Computed values

Q: What does B2GP-PLYP-D3(BJ)//ωB97X-D3(BJ) give for dissociative electron attachment to gas-phase SiCl2(NCO) yielding Cl⁻ and SiCl(NCO) (remark: not checked against measurements)?
A: The thermochemical reaction threshold ΔE(0 K) is -0.63 eV.

Q: What does ωB97M-V//ωB97X-D3(BJ) give for dissociative electron ionization of gaseous GeH2(OH2) to GeH2⁺ (as an ion–neutral complex), H2O and 2 electrons (remark: not checked against measurements)?
A: The thermochemical reaction threshold ΔE(0 K) is 9.22 eV.

Q: What does r2SCAN-D4//ωB97X-D3(BJ) give for the gas-phase dissociative electron attachment e⁻ + Ru(CO)4(NCMe) → Ru(CO)4⁻ + MeCN (NCMe: acetonitrile) (remark: not checked against measurements)?
A: The thermochemical reaction threshold ΔE(0 K) is -1.18 eV.

Task: estimate the CCSD(T)//ωB97X-D3(BJ) result for the gas-phase dissociative electron attachment e⁻ + EtCpH → C7H9 (SMILES C[CH]C1=CC=CC1) + H⁻ (parent molecule: 1-ethylcyclopentadiene) (remark: not checked against measurements).
Answer: thermochemical reaction threshold ΔE(0 K) 2.67 eV

Task: estimate the B2GP-PLYP-D3(BJ)//ωB97X-D3(BJ) result for the gas-phase ion-pair dissociation e⁻ + MoHCl4 → MoHCl3⁺ + Cl⁻ + e⁻ (remark: not checked against measurements).
Answer: thermochemical reaction threshold ΔE(0 K) 7.64 eV

Q: What does ωB97M-V//ωB97X-D3(BJ) give for the gas-phase dissociative electron attachment e⁻ + HNEt2 → NHEt⁻ + C2H5 (parent molecule: diethylamine) (remark: not checked against measurements)?
A: The thermochemical reaction threshold ΔE(0 K) is 2.91 eV.

Task: estimate the CCSD(T)//ωB97X-D3(BJ) result for the gas-phase ion-pair dissociation e⁻ + WCl2 → WCl⁺ + Cl⁻ + e⁻ (remark: not checked against measurements; a ground state's spin is unsure).
Answer: thermochemical reaction threshold ΔE(0 K) 8.87 eV

Q: What does B2GP-PLYP-D3(BJ)//ωB97X-D3(BJ) give for the gas-phase ion-pair dissociation e⁻ + CFClBrI → CFClI⁺ + Br⁻ + e⁻ (remark: not checked against measurements)?
A: The thermochemical reaction threshold ΔE(0 K) is 7.05 eV.

Task: estimate the B2GP-PLYP-D3(BJ)//ωB97X-D3(BJ) result for the gas-phase electron-impact dissociative ionization SnCl3I + e⁻ → I⁺ + SnCl3 + 2e⁻ (remark: not checked against measurements).
Answer: thermochemical reaction threshold ΔE(0 K) 12.72 eV

Task: estimate the ωB97M-V//ωB97X-D3(BJ) result for the polar dissociation of an isolated MoH2F4 molecule by electron impact to isomerized MoHF4⁺ and H⁻ (remark: not checked against measurements; spin-contaminated; lacks the spin-orbit correction).
Answer: thermochemical reaction threshold ΔE(0 K) 9.97 eV

Task: estimate the B2GP-PLYP-D3(BJ)//ωB97X-D3(BJ) result for dissociative ionization of gaseous Ga(SiH3) to Ga + SiH3⁺ + 2 e⁻ by electron impact (remark: not checked against measurements).
Answer: thermochemical reaction threshold ΔE(0 K) 10.28 eV

Q: What does PBE0-D3(BJ)//ωB97X-D3(BJ) give for the gas-phase dissociative ionization e⁻ + MoMeF → MoF⁺ + CH3 + 2 e⁻ (remark: not checked against measurements)?
A: The thermochemical reaction threshold ΔE(0 K) is 10.45 eV.